compound; space group; system; method; calculated HOMO-LUMO energy gap ΔE_HL [eV]
In4As3Sb; No. 1; Se_Sb center, 1 in 4; MS0; 0.000
niobium trisulfide-I; -; Ag_Nb center (site 2 of 2), 1 in 8; GAM; 0.163